Calculated properties

[PBEsol] Zn₄S₂SeTe (space group #156), +1% [0001] uniaxial strain: volume = 22 Å3/atom
[HSE06] NaHoO₂ (space group #166): volume = 14 Å3/atom
[rev-vdW-DF2] TiSn₂S₆ (space group #148): volume = 22 Å3/atom
[PBEsol] Pt₅Ag₃ (space group #38): volume = 15 Å3/atom